{"compound": "isolated neutral As–Au atom pair", "system": "lowest electronic state found, relative to the separated-atom limit", "method": "scalar-relativistic LDA", "remark": "not checked against measurements", "pair potential V(r) at r = 1.4 Å [eV]": 28.82, "pair potential V(r) at r = 1.5 Å [eV]": 16.46, "pair potential V(r) at r = 1.6 Å [eV]": 8.590, "pair potential V(r) at r = 1.8 Å [eV]": 0.476, "pair potential V(r) at r = 2 Å [eV]": -2.523, "pair potential V(r) at r = 2.2 Å [eV]": -3.347}
{"compound": "B-doped layered hexagonal AlN (4.17% of cation sites, layers held flat)", "system": "pinned to the wurtzite polymorph's (0001) surface mesh, biaxial in-plane strain of -3%, cation disorder from a single Al46B2N48 SQS", "method": "HSE06 on r²SCAN+rVV10 geometries", "remark": "not checked against measurements", "energy above the wurtzite film [meV per formula unit]": 649.0}
{"compound": "slab model of the antipolar orthorhombic Pbca HfO2 (100) surface (free-standing, 6 cation layers)", "system": "indexed using lattice parameters 10.0, 5.2 and 5.0 Å, applied biaxial strain of +3%, nothing adsorbed", "method": "r²SCAN+rVV10", "remark": "not checked against measurements", "σ_11 for bulk material strained to match the film (axis 1 along the 5.19 Å in-plane cell edge, tension positive) [GPa]": 12.28, "σ_yy of the identically strained bulk (in-plane y ⊥ 5.19 Å lattice vector, tensile > 0) [GPa]": 13.20, "in-plane shear stress along the 5.19 Å cell axis (absolute value, bulk reference at the same strain) [GPa]": 0.00}
{"compound": "isolated neutral F–V atom pair", "system": "head-on impact, CM-frame energies, lowest electronic state obtained", "method": "scalar-relativistic Hartree-Fock", "remark": "not checked against measurements", "distance of closest approach at 1000 eV [Å]": 0.3839, "distance of closest approach at 3000 eV [Å]": 0.2369}
{"compound": "N_O defect in a-In-Zn-O (In/Zn = 2/1)", "system": "at an O site with original Zn–O bonds of 2.07 and 2.10 Å and In–O bonds of 2.17 and 2.32 Å, E_F at the CBM, referenced to ½N2 and ½O2", "method": "HSE06", "remark": "a learned potential made the glass; not checked against measurements, and a related check on crystals missed; one site in one model", "ΔE_f (charge +1) [eV]": 5.09, "ΔE_f (charge -1) [eV]": 4.35}
{"compound": "Si", "space_group": "Fd-3m", "system": "cleavage through a sheet of Ge on Si sites in the (110) plane, 1.19 Ge per nm² or 1 per 4 primitive cells of the plane, neutral cell, cut between atomic planes 1.92 Å apart", "method": "r2SCAN", "largest site magnetic moment with the two halves pulled rigidly apart by 2.2 Å [Bohr magnetons]": 0.27, "maximum atomic moment m_max in the large-separation limit of rigid cleavage [Bohr magnetons]": 0.30}
{"compound": "amorphous SiO2 functionalized with 4.1 Si-CH3 groups per square nanometer", "system": "reaction MoOCl4 → MoOCl3* + Cl* (opening one of the surface's Si-O bonds), 1.45 nm² periodic slab, gas held at 10 Pa", "method": "transition-state theory on r²SCAN+rVV10", "remark": "this method missed its lab check on sticking probabilities; a higher saddle may lie on the way; may include the release of crowding strain; one patch of a glass that a learned potential made; the product can fall back, so it assumes a further step that takes 1 s; the slab may have a lower form; with estimated vibrations", "log₁₀ of the net reaction rate per surface site (s⁻¹) at 150 °C, side reactions ignored": -18.6, "log₁₀ of the net reaction rate per surface site (s⁻¹) at 250 °C, side reactions ignored": -17.6, "log₁₀ of the net reaction rate per surface site (s⁻¹) at 350 °C, side reactions ignored": -16.9, "log₁₀ of the net reaction rate per surface site (s⁻¹) at 450 °C, side reactions ignored": -16.4}
{"compound": "amorphous InGaZnO_x (In/Ga/Zn molar ratio 4/2/3)", "system": "Zn atom (bonded to 4 O at 1.89 to 2.05 Å), undefected host, quenched structure no. 3", "method": "LAK on r²SCAN geometries", "remark": "such values missed their lab check; a learned potential made the glass", "⁶⁷Zn quadrupolar coupling constant C_Q [MHz]": -19.7}
{"compound": "cleavage of iodine from surface-bound AlH2I, with AlH2 and I both staying adsorbed, on θ-CuAl2(001) terminated by aluminum", "method": "rev-vdW-DF2", "remark": "this method puts whole depositions too far uphill", "reaction energy with each species adsorbed separately [eV]": -0.06}
{"compound": "Mo-terminated A15 Mo3Al(001) / 8.2 O atoms per nm² / AlMo2-terminated A15 Mo3Al(001) junction", "system": "sequence from the lowest layer up, close-packed atomic rows parallel to each other", "method": "PBEsol", "remark": "the same calculation in r2SCAN missed its lab check; an idealized interface; a lower structure may exist", "work of separation at the weakest cut [J/m^2]": 2.92}
{"compound": "polar orthorhombic (Pca21) ZrO2 with Ba on 6.25% of the cation sites and compensating vacancies on 3.12% of the O sites", "system": "(001) film at +2% biaxial strain, one quasi-random Zr30Ba2O62 cell", "method": "r2SCAN", "remark": "not checked against measurements", "mean strain-clamped static permittivity, electronic plus ionic": 35.2, "static dielectric constant normal to the film at fixed strain": 45.1, "one third of the trace of the optical dielectric tensor": 4.91, "ε_a at fixed strain (static, long axis)": 26.9, "static dielectric constant along b at fixed strain": 33.7, "static dielectric constant along the polar c axis at fixed strain": 45.1}
{"compound": "B_Si in the topmost plane of tetragonal MoSi2(112) (Si termination)", "system": "B shifts off the site during geometry optimization", "method": "rev-vdW-DF2", "remark": "this method missed its lab check on pure metals", "E_subst for B replacing Si, with μ(B) = E(BH3, gas) − (3/2)E(H2, gas) and μ(Si) = E(solid Si) per atom [eV]": -0.46, "segregation energy ΔE_seg referenced to a like site 4.4 Å beneath the surface (negative values favour this site) [eV]": -1.16}
{"compound": "tetragonal (P42/nmc) Hf0.5Zr0.5O2 with Ca on 3.12% of the cation sites and compensating vacancies on 1.56% of the O sites", "system": "clamped to the polar phase's (111) plane at +1% biaxial strain, in its own lowest orientation, one quasi-random Zr16Hf15CaO63 cell", "method": "r²SCAN+rVV10", "density [g cm⁻³]": 8.006, "effective polar phonon frequency [cm⁻¹]": 165}
{"compound": "non-crystalline InGaZnO4", "system": "O atom (bonded to 1 In, 1 Ga and 1 Zn; 1.73 Å from the defect) at interstitial H (charge -1; as a hydroxyl; nearest metals Zn at 2.3 Å, Ga at 2.3 Å, In at 2.6 Å, Ga at 2.7 Å and Ga at 3.2 Å)", "method": "r2SCAN", "remark": "not checked against measurements; a learned potential made the glass; it may ionize in a larger cell; metals trap two of the electrons, and in HSE06 such forms are almost never as stable as charge +1; includes a lasting rearrangement of the glass; without the cell's charged background, about 0.2 eV higher per unit of positive charge; with the core hole its sign may differ", "initial-state O 1s core-level shift (CLS) from the mean O binding energy in the defect-free film [eV]": -0.19, "O 1s BE shift (initial state only, same atom, defective minus pristine) [eV]": 0.02}
{"compound": "gas-phase reaction Zr(NMe2)(OH)3 → Zr(OH)3 + NMe2", "method": "CCSD(T)//PBE0-D3(BJ)", "remark": "not checked against measurements", "bond dissociation enthalpy at 298 K [kJ/mol]": 359.0}
{"compound": "non-crystalline Ga2O3", "system": "O atom (neighbours Ga at 1.91 Å (which has 5 O), Ga at 1.94 Å (5 O), Ga at 1.96 Å (5 O)), quenched structure 4, no defects, broadening of 1 eV, energy axis shifted so the ZnO peak matches experiment", "method": "LAK with a full core hole on r²SCAN geometries", "remark": "not checked against measurements; a learned potential made the glass", "σ_peak (O K-edge absorption, 1st of 3 peaks) [Mb]": 1.29, "O K-edge XAS peak cross-section (peak 2 of 3) [Mb]": 0.83, "peak absorption cross section σ_peak at the oxygen K edge (3rd peak out of 3) [Mb]": 0.64}